DFT results

[r²SCAN ΔSCF on HSE06 geometries] layer of (001)-oriented m-HfO₂ with an amorphous SiO₂ underlayer, Hf atom (bonded to 6 O at 1.92 to 2.35 Å; 3.4 Å from the defect's centre; 1.2 Å into the monoclinic HfO2 from the interface) at an O vacancy (charge 0; 3.4 Å into the monoclinic HfO2 from the interface) in a stack (remark: atoms' shifts narrowly missed their lab check; one small model of the interface; the frozen core made Hf's shifts 21% too large in test molecules): core-level Hf 4f binding-energy shift (relative to the same atom without the defect) = -0.19 eV
[HSE06 ΔSCF on HSE06+D3(BJ) geometries] a-HfO₂/ML-WS₂, Hf atom (bonded to 7 O at 2.01 to 2.39 Å; 2.9 Å from the defect's centre; 2.5 Å into the amorphous HfO2 from the interface) at interstitial H (charge +1; 0.5 Å into the amorphous HfO2 from the interface) in a stack (remark: atoms' shifts narrowly missed their lab check; one small model of the interface; the frozen core made Hf's shifts 21% too large in test molecules): core-level Hf 4f binding-energy shift (relative to the same atom without the defect) = 0.66 eV
[HSE06 ΔSCF on r²SCAN geometries] alpha-Al₂O₃, (Mg_Al + Hf_Al) complex, charge 0, atom: Hf with 6 O at 1.95 to 2.15 Å, part of the defect (remark: such values missed their lab check, which had only other elements; the frozen core may make Hf's shifts 10 to 20% too large): core-level Hf 4f binding-energy shift (relative to Hf on Al's site at charge +1) = -0.52 eV
[r²SCAN ΔSCF on HSE06 geometries] amorphous HfO2 on amorphous In3GaZn2O8, Hf atom (bonded to 6 O at 1.98 to 2.26 Å; 2.6 Å from the defect's centre; 3.0 Å into the amorphous HfO2 from the interface) at interstitial H (charge +1; 0.7 Å into the amorphous HfO2 from the interface) in a stack (remark: atoms' shifts narrowly missed their lab check; one small model of the interface; the frozen core made Hf's shifts 21% too large in test molecules): core-level Hf 4f binding-energy shift (relative to the same atom without the defect) = 0.36 eV
[PBEsol ΔSCF on r²SCAN geometries] baddeleyite-type HfO₂, (La_Hf + F_O) complex, charge 0, on the O site with 3 Hf at 2.04 to 2.14 Å, atom: Hf with 6 O at 2.05 to 2.16 Å and 1 F at 2.17 Å, 2.2 Å from the defect (remark: such values missed their lab check, which had only other elements; the frozen core may make Hf's shifts 10 to 20% too large): core-level Hf 4f binding-energy shift (relative to the perfect crystal) = 0.31 eV
[r²SCAN ΔSCF] MIM structure with a monoclinic HfO₂(010) dielectric, TiN(001) electrodes and 7.5 × 10¹⁴ cm⁻² of excess O, Hf atom (bonded to 7 O at 2.05 to 2.40 Å and 1 F at 2.69 Å; bonded to the added F; 3.2 Å into the monoclinic HfO2(010) from the electrode's outer plane) at interstitial F (0.6 Å outside the electrode's outer plane) in a stack (remark: atoms' shifts narrowly missed their lab check; one small model of the interface; includes a wider rearrangement of the stack; atoms move off their sites; the frozen core made Hf's shifts 21% too large in test molecules): core-level Hf 4f binding-energy shift (relative to the same atom without the defect) = 0.25 eV
[PBEsol ΔSCF on HSE06 geometries] o-phase Hf₀.₅Zr₀.₅O₂(100) on an amorphous SiO₂ layer, Hf atom (bonded to 6 O at 1.92 to 2.62 Å; 2.4 Å from the defect's centre; 1.3 Å into the orthorhombic Hf0.5Zr0.5O2 from the interface) at an O vacancy (charge -2; 3.0 Å into the orthorhombic Hf0.5Zr0.5O2 from the interface) in a stack (remark: atoms' shifts narrowly missed their lab check; one small model of the interface; the alloy is an ordered stand-in; the frozen core made Hf's shifts 21% too large in test molecules): core-level Hf 4f binding-energy shift (relative to the same atom without the defect) = -1.27 eV, initial-state part of the Hf 4f shift (relative to the same atom without the defect) = -0.86 eV, final-state (screening) part of the Hf 4f shift (relative to the same atom without the defect) = -0.41 eV
[PBEsol ΔSCF on HSE06 geometries] (001) silicon with HfO₂ over an interlayer of SiO₂, Hf atom (bonded to 6 O at 1.98 to 2.44 Å; 2.5 Å from the defect's centre; 1.3 Å into the amorphous HfO2 from the SiO2/HfO2 interface nearest the channel's upper face) at an O vacancy (charge 0; 0.1 Å into the amorphous HfO2 from the SiO2/HfO2 interface nearest the channel's upper face) in a stack (remark: atoms' shifts narrowly missed their lab check; one small model of the interface; includes a wider rearrangement of the stack; atoms move off their sites; a final state kept from drawing electrons into an empty level; the frozen core made Hf's shifts 21% too large in test molecules): core-level Hf 4f binding-energy shift (relative to the mean line inside the amorphous HfO2 without the defect) = 0.24 eV, initial-state part of the Hf 4f shift (relative to the mean line inside the amorphous HfO2 without the defect) = 0.27 eV, final-state (screening) part of the Hf 4f shift (relative to the mean line inside the amorphous HfO2 without the defect) = -0.03 eV